Cs2MoOBr5 (space group I4mm) by DFT (LDA) (remark: doubtful: it includes the strain energy of another functional's geometry) → formation energy -1.71 eV atom⁻¹
Zr3Ti3N (space group P1) by DFT-PBEsol → formation energy -0.55 eV atom⁻¹
6H-Ba3CaRu2O9 by SevenNet-0 (machine-learned potential) (remark: not the ground state) → formation energy -2.11 eV atom⁻¹
IrRhCoNi (space group R3m) by DFT-PBEsol → formation energy 0.07 eV atom⁻¹
Hf2ZrN (space group Cmmm) by SevenNet-l3i5 (machine-learned potential) → formation energy -0.90 eV atom⁻¹
ordered Cu2CdSiTe1.5S2.5 (space group Pm) by hybrid DFT (HSE06) → formation energy -0.46 eV atom⁻¹
TiAs (space group P2_13) by hybrid DFT (HSE06) (remark: doubtful: it includes the strain energy of another functional's geometry) → formation energy -0.96 eV atom⁻¹ [experiment: TiAs (P63/mmc): formation enthalpy = -35.8 kcal/mol, or -0.776 eV/atom (298 K)]
Ta2Nb2Ir5 (space group Immm) by DFT (r2SCAN) → formation energy -0.60 eV atom⁻¹